First-principles data

Q: What does DFT-PBEsol give for Ba4H4Se4I3Br [Cm]?
A: The reciprocal of the direction-averaged inverse hole effective mass is 2.028 m0 and the E_mix (ref. BaHSeI and BaHSeBr, both P63mc) is 2.927 meV atom⁻¹.

Q: What does MACE-MPA-0 (machine-learned potential) give for CaMgIn(100) surface [P4/nmm] (8.9 Å thick layer)?
A: The surface energy σ is 0.67 J/m^2.

Task: estimate the DFT-PBEsol result for a zirconium dopant on a titanium site in Ti2CrCo [Fm-3m] (substituted fraction x = 1/16) (remark: doubtful).
Answer: total magnetic moment per cell 4.152 μB

Task: estimate the DFT-r2SCAN result for MgRuIrSn(110) surface [F-43m] (4.4 Å thick layer).
Answer: mean NN distance 2.629 Å, distance between the top and bottom atomic planes of the slab 3.230 Å and minimum atomic pair distance r_min 2.559 Å

Task: estimate the DFT-r2SCAN result for the (10-10) surface of Mg4Rh2PtAu [R-3m] (6.4 Å film).
Answer: mean NN distance 2.617 Å, distance between the top and bottom atomic planes of the slab 5.316 Å and minimum atomic pair distance r_min 2.459 Å

Task: estimate the SevenNet-l3i5 (machine-learned potential) result for the neutral oxygen interstitial in Au2Zn3Sn2 [P63/mmc] (42-atom supercell, referenced to the pure elements).
Answer: defect formation enthalpy ΔH_f -1.36 eV

Task: estimate the TM result for ordered Mg0.5Hg0.5Se(100) surface [Pna21] (7.4 Å thick layer) (remark: doubtful: it includes the strain energy of another functional's geometry).
Answer: surface energy σ 0.31 J/m^2

Q: What does DFT-r2SCAN give for Pt3AgGa2 [P4/mmm]?
A: The cell volume per atom is 15.2 Å³ per atom.

Q: What does DFT-r2SCAN give for VPd(110) surface [P4/mmm] (3.8 Å thick layer)?
A: The surface energy σ is 2.27 J/m^2.

Task: estimate the BEEF-vdW result for Mg6Sn5Bi [C2/m].
Answer: DOS within ~0.4 eV of E_F 0.422 states/eV per atom

Q: What does r2SCAN+SOC give for TaW2Mo(010) surface [Imm2] (9.0 Å thick layer)?
A: The work function is 4.76 eV.

Q: What does DFT-r2SCAN give for a manganese dopant on a tantalum site in D022 TaAl3 [I4/mmm] (Mn doping level: 11.1%)?
A: The lattice parameter a is 3.835 Å, the cell length c is 8.460 Å, the ⟨d_NN⟩ (dopant site, 12-fold coordination) is 2.779 Å and the change in average atomic volume is -0.579 %.

Q: What does DFT-PBEsol give for CsBH4(110) surface [F-43m] (12.8 Å thick layer)?
A: The E_vac − E_VBM is 6.15 eV.

Q: What does SOGGA11 give for F substituting for O in Sc3ZnO [P63/m] (1 in 6) (remark: doubtful: it includes the strain energy of another functional's geometry)?
A: The substitutional energy is 1.82 eV.

Task: estimate the r2SCAN-L result for Ti2MoP2 [P4/mbm].
Answer: cell volume per atom 14.2 Å³ per atom

Task: estimate the SevenNet-l3i5 (machine-learned potential) result for BaSrMg4Ti4O14 [Cm].
Answer: isotropic aggregate V_S 3.708 km s⁻¹ and Debye temperature Θ_D from the average sound velocity 539.2 K

Task: estimate the DFT-r2SCAN result for the (110) surface of AgSnCrSe3 [Cmcm] (10.8 Å film).
Answer: mean NN distance 2.555 Å, distance between the top and bottom atomic planes of the slab 10.11 Å and minimum atomic pair distance r_min 2.447 Å

Task: estimate the r2SCAN+rVV10 result for MgLu2TiO6 [P21/c].
Answer: computed min. direct gap 3.915 eV

Task: estimate the DFT-PBEsol result for a bismuth dopant on a titanium site in Ag4TiTe4 [I-42m] (substituted fraction x = 1/4).
Answer: substitutional energy 2.82 eV

Task: estimate the DFT-PBEsol result for a tin dopant on an aluminum site in La5Pd2Al [Fmmm] (substituted fraction x = 1/4).
Answer: DOS within ~0.4 eV of E_F 1.202 states/eV per atom

Task: estimate the DFT-PBEsol result for the (11-20) surface of Ir2CoAl [P3m1] (5.4 Å film).
Answer: mean NN distance 2.447 Å, distance between the top and bottom atomic planes of the slab 4.261 Å and minimum atomic pair distance r_min 2.376 Å

Task: estimate the DFT-PBEsol result for a (110) surface slab of Pt8Pd (slab thickness ca. 12 Å, Miller indices {100} in the underlying cubic lattice, Ir substitution at the outermost Pt positions).
Answer: DOS within ~0.2 eV of E_F 1.546 states/eV per atom

Task: estimate the DFT-PBEsol result for YCuIn [P-62m].
Answer: E_f -0.49 eV atom⁻¹

Q: What does DFT-r2SCAN give for a chromium dopant on a tungsten site (4-fold site) in La2W3O12 [C2/c] (substituted fraction x = 1/6)?
A: The computed largest gap near E_F is 2.993 eV and the computed energy separation between the highest filled and lowest empty states is 2.993 eV.

Task: estimate the DFT-PBEsol result for a (110) surface slab of CaZnIn4 (approximately 13 Å thick, indexed in the ordered unit cell, with Mg on the outermost Ca sites).
Answer: mean NN distance 2.860 Å, thickness between the outermost atoms 12.25 Å and d_NN between a substituted site and the rest of the film 2.980 Å

Task: estimate the DFT-PBEsol result for a lithium dopant on a vanadium site in tetragonal LaVO4 (substituted fraction x = 1/6).
Answer: total magnetic moment per cell 4 μB and largest single-site spin moment (m_max) 0.741 μB

Task: estimate the r2SCAN+D3(BJ)-ATM result for Hf3PtSe8 [C2/m].
Answer: cell volume per atom 24.8 Å³ per atom

Task: estimate the rVV10 result for Bi substituting for Te (site 2 of 2) in TaTe2H [R3m] (1 in 32) (remark: doubtful: the moment doesn't fit the electron count, so bands are partly filled on this k-mesh).
Answer: computed largest gap near E_F 0.822 eV and computed energy separation between the highest filled and lowest empty states 0.000 eV

Task: estimate the DFT-PBEsol result for a zinc dopant on an indium site (site 2 of 8) in In8N5As3 [P3m1] (substituted fraction x = 1/24).
Answer: DOS within ~0.4 eV of E_F 0.110 states/eV per atom

Task: estimate the DFT-PBEsol result for Ag4ZnIn2(100) surface [C2/m] (17.4 Å thick layer).
Answer: computed E_gap 0.00 eV

Task: estimate the DFT-PBEsol result for Zn substituting for Pd in PdSn5 [Fmmm] (1 in 4) (remark: doubtful).
Answer: substitutional energy 1.31 eV

Task: estimate the HISS result for CaScNi2Al4(010) surface [Amm2] (6.0 Å thick layer).
Answer: work function 3.80 eV